Relaxed structures from a DFT study of P substituting for Si at the coincidence interface of B20 CoSi(001) with O-terminated α-quartz SiO2(0001)

They can include metastable forms and reference structures, such as a clean host or a free molecule. Learned potentials proposed many of the starting structures, and made any amorphous part.

A periodic cell (Co81O84PSi115, net moment 21.6 μB), relaxed in r2SCAN with the first 53 atoms held:
281
Lattice="8.7644 0 0 -4.3822 17.5288 0 0.4487 0.4788 22.386" pbc="T T T"
Si 4.961 2.106 0.055
Si 5.24 7.024 0.192
Co 1.742 8.999 0.379
Si 0.798 11.449 0.407
Si 0.875 2.585 0.453
Si -3.545 15.672 0.505
Si 0.904 15.664 0.513
Co 1.72 0.313 0.612
Co 6.08 4.742 0.554
Co 1.71 4.808 0.555
Si 0.775 6.864 0.585
Co 6.117 9.206 0.722
Co 1.696 13.531 0.729
Co 6.09 0.322 0.773
Co -2.66 13.545 0.801
Si -0.496 4.602 1.247
Si 8.269 0.207 1.279
Si -0.508 8.976 1.32
Si 3.877 13.313 1.329
Si 3.868 0.141 1.441
Co 3.057 2.437 1.383
Si 3.843 4.599 1.356
Co -1.408 6.84 1.446
Co 3.075 6.915 1.446
Si 3.875 9.056 1.356
Co -1.292 11.284 1.366
Si -0.504 13.457 1.439
Co 7.423 2.461 1.516
Co 2.893 11.208 1.535
Co -1.381 15.606 1.588
Co 3.031 15.618 1.562
Si 5.923 9.866 20.24
Si 1.779 1.91 20.289
Si 1.935 6.838 20.293
Si 1.665 12.05 20.29
Si -2.712 14.77 20.303
Si 1.408 17.558 20.334
Si 5.902 5.007 20.362
O 5.599 11.293 20.96
O 2.257 5.487 21.055
O 2.32 0.68 21.152
O 5.605 1.396 21.216
O 0.958 2.953 21.24
O -2.026 13.551 21.185
O 5.63 6.295 21.336
O 5.339 15.816 21.296
O 1.158 16.252 21.252
O 1.503 8 21.426
O 6.083 8.739 21.401
O 1.635 10.843 21.438
O 1.351 13.187 21.415
O 6.093 3.86 21.544
Si -2.283 12.115 22.076
Co 0.815 1.569 2.695
Co 5.18 1.573 2.749
Si 1.699 3.797 2.691
Si 6.031 3.769 2.683
Co 0.803 5.923 2.73
Co 5.168 5.913 2.714
Si 6.026 8.149 2.744
Si 1.686 8.173 2.706
Co 0.77 10.276 2.668
Co 5.175 10.333 2.792
Si -2.736 12.512 2.775
Si 1.658 12.56 2.798
Co 5.146 14.697 2.8
Si -2.724 16.947 2.782
Si 1.689 16.935 2.813
Co 0.79 14.712 2.853
Si -1.342 5.958 3.533
Si -1.368 10.348 3.536
Si 3.036 1.591 3.561
Si 7.432 1.579 3.571
Co -0.425 3.71 3.642
Co 3.929 3.711 3.622
Si 3.041 5.97 3.55
Co -0.439 8.107 3.632
Co 3.927 8.104 3.643
Si 3.034 10.343 3.585
Si -1.36 14.733 3.645
Si 3.036 14.739 3.635
Co -0.452 12.467 3.673
Co 3.91 12.481 3.711
Co -0.432 16.877 3.715
Co 3.939 16.887 3.683
Co 1.727 0.282 4.931
Co 1.732 4.635 4.88
Co 6.121 4.625 4.854
Si 0.855 6.771 4.946
Si 5.236 6.766 4.938
Co 1.714 9.049 4.89
Co 6.09 9.017 4.9
Co -2.67 13.414 4.941
Co 6.112 0.289 4.951
Si 0.87 2.399 4.968
Si 5.226 2.404 4.961
Si 0.834 11.162 4.985
Si 5.244 11.169 4.994
Co 1.727 13.397 4.959
Si -3.547 15.563 5.02
Si 0.849 15.562 5.068
Si 8.241 0.211 5.838
Co 7.353 2.463 5.807
Si -0.515 4.604 5.754
Si 3.861 4.586 5.758
Co -1.388 6.822 5.78
Co 2.986 6.828 5.802
Si -0.544 8.982 5.762
Si 3.851 8.959 5.781
Co -1.388 11.214 5.848
Si -0.507 13.361 5.814
Si 3.859 13.375 5.836
Si 3.836 0.216 5.856
Co 3.007 2.442 5.851
Co 2.943 11.237 5.869
Co -1.403 15.632 5.851
Co 2.976 15.622 5.88
Co 0.773 1.544 7.111
Co 5.187 1.512 7.096
Si 1.671 3.741 7.139
Co 0.819 5.902 7.088
Co 5.188 5.896 7.061
Si 6.048 8.138 7.111
Co 0.818 10.233 7.091
Co 5.132 10.282 7.109
Si 6.073 3.731 7.199
Si 1.687 8.117 7.163
Si -2.732 12.527 7.194
Co 0.815 14.686 7.204
Co 5.152 14.708 7.167
Si -2.726 16.936 7.239
Si 1.654 16.943 7.336
Si 1.653 12.488 7.393
Si -1.393 14.642 7.828
Si 3.031 5.946 7.938
Si 7.446 5.985 7.94
Si 7.387 1.542 7.978
Co -0.445 3.782 7.962
Co 3.915 3.763 7.988
Co -0.456 8.091 7.954
Si 2.994 10.289 7.97
Si -1.258 10.4 8.031
Co 3.915 12.461 8.007
Co -0.54 12.56 8.035
Si 2.987 14.695 7.965
Si 3.127 1.603 8.072
Co 3.893 8.063 8.059
Co 3.891 16.93 8.099
Co -0.509 16.818 8.252
Co 6.136 4.708 9.246
Co 6.131 9.056 9.177
Co 1.696 0.413 9.272
Co 1.679 4.635 9.281
Si 5.316 6.825 9.316
Co 1.745 8.921 9.387
Co -2.725 13.389 9.354
Si 0.724 2.435 9.534
Si 0.814 6.801 9.457
Co 0.671 11.128 9.52
Si 5.232 11.119 9.467
Co 1.766 16.012 9.474
Co 5.508 0.844 9.634
Co 1.96 13.396 9.584
Si -2.533 15.731 9.654
Co -0.252 14.537 9.773
Co 7.174 2.669 9.867
P 4.052 4.697 9.942
Co 4.095 15.096 9.855
Si -0.518 9.091 10.026
Co 2.965 11.074 10.019
Co -1.336 6.973 10.142
Co 3.072 2.62 10.175
Si -0.518 4.722 10.203
Co 2.99 6.638 10.214
Si 4.016 9.032 10.165
Si 3.313 17.687 10.212
Si -1.032 12.371 10.405
Si -0.824 17.696 10.505
Si 4.074 12.935 10.595
Si 1.665 14.77 11.323
Si 5.723 2.115 11.448
Si 1.888 5.062 11.433
Si 1.636 10.033 11.467
O 4.044 8.046 11.579
O 3.865 17.68 11.785
O 0.206 4.939 11.921
O 7.116 6.78 12.017
O -1.299 12.087 12.014
O 4.277 2.689 12.064
O 0.176 14.908 12.063
O -1.113 17.128 12.05
O 4.331 12.819 12.225
O 0.184 9.968 12.283
O 2.612 14.768 12.654
O 6.549 1.854 12.848
O 2.551 4.505 12.806
O 2.529 9.696 12.817
Si -0.677 5.987 12.961
Si 7.908 0.993 13.133
Si 3.652 8.576 13.091
Si -0.553 11.155 13.11
Si -0.456 16.04 13.063
Si 3.671 3.477 13.363
Si 3.678 13.768 13.35
O 0.379 1.94 13.601
O 0.49 6.853 13.668
O 4.912 9.25 13.802
O 0.509 12.073 13.904
O 0.655 16.816 13.925
O 7.385 5.019 14.045
O 3.048 7.388 14.003
O 4.802 14.693 14.001
O 4.815 4.304 14.104
O -1.525 10.406 14.129
O -1.446 15.264 14.064
O 2.933 2.388 14.281
O 3.171 17.523 14.352
O 2.98 12.845 14.466
Si 1.447 2.034 14.827
Si 1.651 7.054 14.77
Si 6.05 9.631 14.87
Si -2.66 14.648 14.93
Si 6.15 4.567 14.977
Si 1.613 12.253 15.071
Si 1.782 17.081 15.051
O 1.506 0.589 15.516
O -2.396 13.134 15.46
O 1.837 5.704 15.619
O 6.572 8.271 15.571
O 6.542 3.204 15.735
O 1.239 8.277 15.738
O 1.954 10.828 15.732
O 2.083 15.706 15.835
O 1.056 3.184 15.891
O 5.644 0.722 16.044
O 5.823 5.75 16.024
O 5.494 10.657 15.99
O 1.046 13.289 16.18
O -2.953 15.553 16.221
Si 1.48 9.588 16.641
Si 5.871 12.102 16.617
Si 1.421 4.551 16.674
Si 6.097 7.194 16.686
Si -3.012 17.076 16.735
Si 5.999 2.112 16.802
Si 1.475 14.672 16.913
O 4.71 7.702 17.336
O 4.517 12.622 17.325
O 0.096 9.991 17.367
O 4.684 2.702 17.52
O 0.083 4.971 17.475
O 4.345 17.259 17.507
O 0.161 15.334 17.56
O 2.683 4.395 17.665
O 2.627 9.303 17.732
O -1.692 11.932 17.698
O -1.715 17.283 17.669
O 7.255 7.061 17.806
O 7.177 1.865 17.872
O 2.616 14.356 18.016
Si 3.811 8.471 18.43
Si -0.633 10.954 18.434
Si 3.778 3.582 18.531
Si 3.78 13.371 18.549
Si -0.673 16.369 18.489
Si 8.16 0.8 18.591
Si -0.538 5.999 18.556
O 0.696 1.553 19.137
O 0.346 17.442 19.131
O 4.732 9.532 19.232
O 0.466 11.846 19.227
O 4.752 4.633 19.317
O 0.662 6.783 19.275
O 4.908 14.19 19.338
O 3.202 7.409 19.462
O -1.429 10.005 19.476
O 3.056 12.272 19.514
O -1.498 15.439 19.508
O 3.046 2.636 19.582
O 7.315 5.179 19.619
O 2.914 17.57 19.729

A periodic cell (Co81O84PSi115, net moment 21.4 μB), relaxed in r2SCAN with the first 53 atoms held:
281
Lattice="8.7644 0 0 -4.3822 17.5288 0 0.4487 0.4788 22.386" pbc="T T T"
Si 4.961 2.106 0.055
Si 5.24 7.024 0.192
Co 1.742 8.999 0.379
Si 0.798 11.449 0.407
Si 0.875 2.585 0.453
Si -3.545 15.672 0.505
Si 0.904 15.664 0.513
Co 1.72 0.313 0.612
Co 6.08 4.742 0.554
Co 1.71 4.808 0.555
Si 0.775 6.864 0.585
Co 6.117 9.206 0.722
Co 1.696 13.531 0.729
Co 6.09 0.322 0.773
Co -2.66 13.545 0.801
Si -0.496 4.602 1.247
Si 8.269 0.207 1.279
Si -0.508 8.976 1.32
Si 3.877 13.313 1.329
Si 3.868 0.141 1.441
Co 3.057 2.437 1.383
Si 3.843 4.599 1.356
Co -1.408 6.84 1.446
Co 3.075 6.915 1.446
Si 3.875 9.056 1.356
Co -1.292 11.284 1.366
Si -0.504 13.457 1.439
Co 7.423 2.461 1.516
Co 2.893 11.208 1.535
Co -1.381 15.606 1.588
Co 3.031 15.618 1.562
Si 5.923 9.866 20.24
Si 1.779 1.91 20.289
Si 1.935 6.838 20.293
Si 1.665 12.05 20.29
Si -2.712 14.77 20.303
Si 1.408 17.558 20.334
Si 5.902 5.007 20.362
O 5.599 11.293 20.96
O 2.257 5.487 21.055
O 2.32 0.68 21.152
O 5.605 1.396 21.216
O 0.958 2.953 21.24
O -2.026 13.551 21.185
O 5.63 6.295 21.336
O 5.339 15.816 21.296
O 1.158 16.252 21.252
O 1.503 8 21.426
O 6.083 8.739 21.401
O 1.635 10.843 21.438
O 1.351 13.187 21.415
O 6.093 3.86 21.544
Si -2.283 12.115 22.076
Co 0.812 1.559 2.698
Si 1.702 3.799 2.694
Si 6.033 3.771 2.683
Co 0.808 5.925 2.731
Co 5.17 5.914 2.717
Si 6.027 8.147 2.748
Si 1.687 8.17 2.709
Co 0.768 10.274 2.67
Co 5.182 1.573 2.753
Co 5.174 10.331 2.795
Si -2.739 12.509 2.775
Si 1.653 12.555 2.795
Co 5.146 14.7 2.798
Si -2.722 16.944 2.781
Si 1.681 16.928 2.802
Co 0.784 14.708 2.851
Si -1.337 5.959 3.535
Si -1.369 10.345 3.54
Si 3.038 1.591 3.56
Si 7.436 1.589 3.568
Co -0.42 3.71 3.642
Co 3.931 3.712 3.621
Si 3.042 5.968 3.554
Co -0.437 8.106 3.637
Co 3.927 8.1 3.65
Si 3.031 10.339 3.587
Si -1.364 14.727 3.648
Si 3.034 14.726 3.621
Co -0.446 12.464 3.681
Co 3.901 12.475 3.713
Co -0.438 16.874 3.712
Co 3.935 16.876 3.703
Co 1.722 0.284 4.924
Co 6.135 0.279 4.929
Co 1.741 4.632 4.888
Co 6.129 4.625 4.855
Co 1.719 9.044 4.895
Co 6.087 9.013 4.907
Co -2.675 13.403 4.939
Si 0.874 2.402 4.975
Si 5.232 2.408 4.956
Si 0.859 6.766 4.951
Si 5.236 6.76 4.95
Si 0.828 11.153 4.992
Si 5.239 11.164 4.999
Co 1.732 13.408 4.964
Si -3.54 15.547 5.021
Si 0.838 15.559 5.047
Si 8.253 0.219 5.837
Co 3.011 2.421 5.846
Co 7.362 2.466 5.801
Si -0.505 4.602 5.76
Si 3.869 4.572 5.767
Co -1.387 6.814 5.789
Co 2.991 6.82 5.816
Si -0.546 8.977 5.768
Si 3.854 8.956 5.791
Si -0.538 13.358 5.831
Si 3.859 13.359 5.843
Si 3.835 0.202 5.853
Co -1.394 11.205 5.85
Co 2.936 11.238 5.877
Co -1.415 15.617 5.87
Co 2.961 15.628 5.871
Co 0.795 1.53 7.12
Co 5.216 1.509 7.064
Si 1.697 3.729 7.148
Co 0.833 5.892 7.098
Co 5.188 5.88 7.081
Si 6.048 8.133 7.125
Co 0.818 10.228 7.09
Co 5.133 10.287 7.118
Co 0.819 14.673 7.138
Si 6.09 3.726 7.213
Si 1.694 8.114 7.169
Si -2.725 12.54 7.209
Co 5.118 14.691 7.159
Si -2.74 16.905 7.235
Si 1.677 16.941 7.326
Si 1.646 12.49 7.417
Si 7.457 5.978 7.947
Si -1.369 14.685 7.913
Si 7.397 1.537 7.967
Co 3.936 3.697 7.972
Co -0.414 3.768 7.963
Si 3.039 5.936 7.954
Co -0.454 8.085 7.95
Si 2.996 10.294 7.975
Si -1.252 10.41 8.05
Co 3.914 12.47 8.023
Co -0.551 12.561 8.031
Si 2.954 14.698 7.997
Si 3.152 1.55 8.061
Co 3.898 8.067 8.07
Co -0.445 16.852 8.127
Co 3.864 16.921 8.075
Co 6.133 9.062 9.185
Co 1.722 0.308 9.278
Co 1.72 4.611 9.3
Co 6.168 4.704 9.256
Si 5.308 6.809 9.35
Co 1.741 8.929 9.382
Co -2.724 13.428 9.355
Si 0.71 2.373 9.525
Si 0.824 6.797 9.454
Co 0.694 11.144 9.494
Si 5.25 11.143 9.487
Co 1.732 16.034 9.493
Co 5.455 0.889 9.608
Co 1.907 13.394 9.62
Co 7.181 2.66 9.855
Si 4.036 4.709 9.935
Co 4.145 15.143 9.86
P -2.549 15.734 9.902
Si -0.514 9.084 10.021
Co 2.964 11.082 10.022
Co -0.532 14.959 9.983
Co -1.327 6.971 10.136
Co 3.032 2.432 10.215
Si -0.487 4.71 10.2
Co 2.975 6.688 10.236
Si 4.019 9.052 10.166
Si 3.242 17.697 10.199
Si -0.864 12.582 10.38
Si -0.733 17.446 10.517
Si 4.041 12.961 10.575
Si 1.609 14.781 11.329
Si 5.712 2.154 11.417
Si 1.895 5.126 11.443
Si 1.608 10.037 11.448
O 4.028 8.063 11.58
O 3.81 17.694 11.771
O 0.211 4.955 11.917
O 4.271 2.815 11.979
O 7.105 6.784 12.008
O -1.21 12.203 11.96
O 0.147 14.9 12.137
O 0.146 10.003 12.25
O 4.324 12.862 12.202
O -1.039 17.193 12.152
O 2.601 14.807 12.634
O 6.489 1.855 12.841
O 2.537 4.552 12.825
O 2.482 9.696 12.808
Si -0.695 5.986 12.954
Si 7.864 1.006 13.122
Si 3.612 8.584 13.088
Si -0.575 11.207 13.07
Si -0.456 16.05 13.145
Si 3.652 3.504 13.34
Si 3.656 13.797 13.332
O 0.339 1.953 13.586
O 0.45 6.855 13.69
O 4.854 9.26 13.825
O 0.481 12.062 13.936
O 7.362 4.994 14.011
O 3.013 7.384 13.984
O -1.617 10.467 14.029
O 4.775 14.707 14.011
O 0.66 16.771 14.035
O 4.794 4.283 14.128
O -1.479 15.287 14.114
O 2.913 2.364 14.193
O 2.956 12.854 14.43
O 3.165 17.54 14.353
Si 1.437 2.035 14.788
Si 1.626 7.066 14.773
Si 6.027 9.662 14.844
Si 6.143 4.571 14.973
Si -2.7 14.664 14.957
Si 1.607 12.264 15.073
Si 1.815 17.081 15.11
O 1.508 0.596 15.493
O 6.58 8.309 15.546
O -2.418 13.153 15.48
O 1.828 5.727 15.635
O 1.231 8.304 15.727
O 1.972 10.851 15.748
O 6.547 3.224 15.753
O 1.085 3.194 15.858
O 2.157 15.722 15.902
O 5.83 5.784 15.989
O 5.498 10.671 15.99
O 5.682 0.731 16.093
O 1.056 13.314 16.177
O -3.007 15.568 16.246
Si 1.483 9.605 16.642
Si 5.859 12.112 16.629
Si 1.418 4.555 16.669
Si 6.112 7.223 16.66
Si -3.03 17.102 16.729
Si 6.004 2.139 16.827
Si 1.485 14.683 16.937
O 4.727 7.718 17.329
O 4.499 12.623 17.331
O 0.096 10.011 17.363
O 4.669 2.719 17.512
O 0.074 4.956 17.469
O 0.157 15.357 17.545
O 4.321 17.317 17.481
O 2.671 4.402 17.672
O 2.626 9.299 17.731
O -1.703 11.942 17.71
O -1.731 17.294 17.666
O 7.276 7.07 17.773
O 7.166 1.922 17.921
O 2.589 14.341 18.068
Si 3.815 8.47 18.427
Si -0.637 10.963 18.436
Si 3.769 3.59 18.535
Si -0.538 6 18.543
Si -0.683 16.38 18.483
Si 8.149 0.829 18.596
Si 3.773 13.363 18.567
O 0.697 1.559 19.14
O 0.338 17.446 19.136
O 4.73 9.532 19.233
O 0.464 11.853 19.228
O 4.746 4.637 19.321
O 0.664 6.776 19.269
O 4.905 14.184 19.345
O 3.203 7.406 19.456
O -1.429 10.006 19.475
O 3.065 12.252 19.528
O -1.504 15.44 19.498
O 3.046 2.637 19.585
O 7.306 5.193 19.606
O 2.912 17.572 19.723

A periodic cell (Co81O84PSi115, net moment 22.3 μB), relaxed in r2SCAN with the first 53 atoms held:
281
Lattice="8.7644 0 0 -4.3822 17.5288 0 0.4487 0.4788 22.386" pbc="T T T"
Si 4.961 2.106 0.055
Si 5.24 7.024 0.192
Co 1.742 8.999 0.379
Si 0.798 11.449 0.407
Si 0.875 2.585 0.453
Si -3.545 15.672 0.505
Si 0.904 15.664 0.513
Co 1.72 0.313 0.612
Co 6.08 4.742 0.554
Co 1.71 4.808 0.555
Si 0.775 6.864 0.585
Co 6.117 9.206 0.722
Co 1.696 13.531 0.729
Co 6.09 0.322 0.773
Co -2.66 13.545 0.801
Si -0.496 4.602 1.247
Si 8.269 0.207 1.279
Si -0.508 8.976 1.32
Si 3.877 13.313 1.329
Si 3.868 0.141 1.441
Co 3.057 2.437 1.383
Si 3.843 4.599 1.356
Co -1.408 6.84 1.446
Co 3.075 6.915 1.446
Si 3.875 9.056 1.356
Co -1.292 11.284 1.366
Si -0.504 13.457 1.439
Co 7.423 2.461 1.516
Co 2.893 11.208 1.535
Co -1.381 15.606 1.588
Co 3.031 15.618 1.562
Si 5.923 9.866 20.24
Si 1.779 1.91 20.289
Si 1.935 6.838 20.293
Si 1.665 12.05 20.29
Si -2.712 14.77 20.303
Si 1.408 17.558 20.334
Si 5.902 5.007 20.362
O 5.599 11.293 20.96
O 2.257 5.487 21.055
O 2.32 0.68 21.152
O 5.605 1.396 21.216
O 0.958 2.953 21.24
O -2.026 13.551 21.185
O 5.63 6.295 21.336
O 5.339 15.816 21.296
O 1.158 16.252 21.252
O 1.503 8 21.426
O 6.083 8.739 21.401
O 1.635 10.843 21.438
O 1.351 13.187 21.415
O 6.093 3.86 21.544
Si -2.283 12.115 22.076
Co 0.815 1.566 2.698
Co 5.182 1.573 2.749
Si 1.701 3.797 2.693
Si 6.033 3.769 2.683
Co 0.808 5.924 2.729
Co 5.171 5.912 2.714
Si 6.025 8.147 2.744
Si 1.684 8.171 2.705
Co 0.768 10.276 2.667
Co 5.172 10.332 2.791
Si -2.739 12.511 2.775
Si 1.653 12.558 2.795
Co 5.145 14.696 2.8
Si -2.723 16.945 2.78
Si 1.689 16.934 2.811
Co 0.787 14.712 2.852
Si -1.337 5.957 3.533
Si -1.371 10.345 3.532
Si 3.04 1.589 3.559
Si 7.435 1.578 3.571
Co -0.424 3.707 3.642
Co 3.932 3.71 3.621
Si 3.042 5.966 3.551
Co -0.44 8.107 3.631
Co 3.925 8.1 3.643
Si 3.03 10.34 3.583
Si -1.365 14.73 3.645
Si 3.034 14.736 3.633
Co -0.458 12.467 3.67
Co 3.905 12.48 3.708
Co -0.434 16.874 3.714
Co 3.944 16.884 3.684
Co 1.728 0.283 4.929
Co 1.739 4.631 4.884
Co 6.129 4.623 4.854
Si 0.858 6.767 4.945
Si 5.235 6.759 4.941
Co 1.711 9.045 4.89
Co 6.083 9.014 4.898
Co -2.678 13.41 4.945
Co 6.119 0.285 4.95
Si 0.874 2.402 4.969
Si 5.233 2.403 4.959
Si 0.827 11.16 4.976
Si 5.235 11.167 4.988
Co 1.721 13.393 4.954
Si -3.552 15.555 5.023
Si 0.846 15.558 5.065
Si 8.24 0.197 5.843
Co 3.015 2.424 5.848
Co 7.36 2.462 5.81
Si -0.506 4.604 5.752
Si 3.869 4.574 5.76
Co -1.384 6.824 5.786
Co 2.989 6.819 5.808
Si -0.551 8.983 5.754
Si 3.846 8.956 5.776
Co -1.398 11.223 5.843
Si -0.519 13.36 5.815
Si 3.851 13.37 5.836
Si 3.844 0.205 5.856
Co 2.934 11.235 5.864
Co -1.409 15.628 5.851
Co 2.972 15.616 5.878
Co 0.769 1.535 7.102
Co 5.216 1.5 7.087
Si 1.689 3.733 7.138
Co 0.829 5.899 7.093
Co 5.185 5.885 7.071
Si 6.029 8.128 7.1
Co 0.798 10.234 7.079
Co 5.121 10.285 7.101
Si 6.089 3.727 7.214
Si 1.685 8.117 7.16
Si -2.748 12.532 7.202
Co 0.791 14.672 7.19
Co 5.139 14.705 7.175
Si -2.724 16.934 7.234
Si 1.666 16.929 7.343
Si 1.639 12.48 7.381
Si -1.41 14.65 7.845
Si 3.036 5.936 7.944
Si 7.456 5.985 7.929
Si 7.402 1.522 7.983
Co 3.94 3.714 7.969
Co -0.427 3.775 7.952
Co -0.465 8.11 7.974
Co 3.889 8.064 8.048
Si 2.977 10.28 7.955
Si -1.296 10.405 7.994
Co 3.887 12.46 8.01
Si 2.947 14.676 7.955
Si 3.16 1.581 8.055
Co -0.541 12.56 8.072
Co 3.902 16.904 8.139
Co -0.502 16.821 8.23
Co 6.173 4.737 9.25
Co 6.109 9.047 9.161
Co 1.71 0.44 9.26
Co 1.71 4.62 9.291
Si 5.287 6.807 9.341
Si 0.827 6.77 9.433
Co 1.717 8.92 9.379
Co -2.75 13.389 9.368
Si 0.692 2.429 9.535
Co 0.6 11.058 9.54
Si 5.205 11.12 9.461
Co 1.74 15.998 9.473
Co 5.442 0.871 9.635
Co 1.872 13.35 9.597
Si -2.68 15.748 9.604
Co 7.151 2.678 9.847
Co -0.281 14.581 9.793
Si 4.036 4.717 9.937
Co 4.005 14.992 9.863
P -0.59 9.077 9.957
Co 2.931 11.062 10.013
Co -1.329 7 10.125
Co 3.038 2.502 10.22
Si -0.501 4.712 10.203
Co 2.968 6.689 10.231
Si 3.991 9.035 10.151
Si 3.214 17.668 10.206
Si -1.038 12.424 10.426
Si -0.845 17.628 10.516
Si 4.037 12.883 10.645
Si 1.654 14.78 11.325
Si 5.709 2.16 11.427
Si 1.893 5.127 11.438
O 4.032 8.041 11.565
Si 1.743 10.132 11.571
O 3.812 17.696 11.761
O 0.203 4.96 11.908
O 4.277 2.834 11.997
O 7.104 6.796 12.007
O -1.296 12.116 12.029
O 0.174 14.889 12.089
O -1.14 17.084 12.064
O 4.311 12.8 12.273
O 0.326 10.111 12.386
O 2.614 14.78 12.648
O 6.5 1.869 12.842
O 2.527 4.561 12.827
O 2.652 9.739 12.884
Si -0.692 6 12.95
Si 7.866 1.005 13.116
Si 3.706 8.548 13.102
Si -0.466 16.017 13.086
Si -0.53 11.233 13.154
Si 3.648 3.522 13.352
Si 3.665 13.784 13.373
O 0.344 1.943 13.585
O 0.476 6.856 13.671
O 5.011 9.143 13.796
O 0.632 16.814 13.945
O 7.363 5.016 14.016
O 3.047 7.372 13.991
O 0.446 12.214 13.982
O 4.793 14.712 14.012
O 4.787 4.308 14.139
O -1.496 10.425 14.138
O -1.446 15.243 14.091
O 2.912 2.374 14.199
O 3.145 17.531 14.335
O 2.955 12.892 14.505
Si 1.437 2.032 14.791
Si 1.647 7.058 14.763
Si 6.097 9.624 14.877
Si -2.673 14.647 14.948
Si 6.146 4.578 14.977
Si 1.591 12.301 15.117
Si 1.77 17.086 15.058
O 1.51 0.59 15.49
O -2.418 13.133 15.471
O 1.83 5.712 15.619
O 6.641 8.296 15.624
O 6.545 3.218 15.737
O 1.25 8.286 15.728
O 1.918 10.845 15.714
O 2.085 15.718 15.847
O 1.077 3.186 15.863
O 5.645 0.735 16.049
O 5.841 5.774 16.013
O 5.477 10.653 15.962
O -2.958 15.56 16.236
O 1.061 13.299 16.272
Si 1.48 9.598 16.631
Si 5.853 12.088 16.616
Si 1.419 4.55 16.665
Si 6.116 7.205 16.701
Si -3.015 17.092 16.725
Si 5.998 2.127 16.804
Si 1.489 14.704 16.953
O 4.718 7.711 17.33
O 4.499 12.61 17.326
O 0.101 9.983 17.378
O 4.679 2.715 17.513
O 0.078 4.958 17.469
O 4.337 17.287 17.485
O 0.172 15.372 17.581
O 2.677 4.398 17.663
O 2.642 9.321 17.71
O -1.706 11.909 17.692
O -1.724 17.304 17.666
O 7.249 7.047 17.838
O 7.172 1.884 17.88
O 2.639 14.401 18.049
Si 3.812 8.479 18.421
Si -0.635 10.949 18.436
Si 3.774 3.588 18.531
Si -0.684 16.395 18.498
Si 8.155 0.811 18.586
Si -0.535 5.979 18.564
Si 3.781 13.374 18.553
O 0.692 1.554 19.14
O 0.329 17.469 19.145
O 4.732 9.534 19.23
O 0.46 11.847 19.23
O 4.749 4.639 19.316
O 0.664 6.767 19.276
O 4.923 14.175 19.336
O 3.192 7.419 19.45
O -1.426 10.001 19.482
O 3.051 12.274 19.51
O -1.506 15.453 19.507
O 3.044 2.639 19.58
O 7.322 5.157 19.627
O 2.909 17.567 19.715
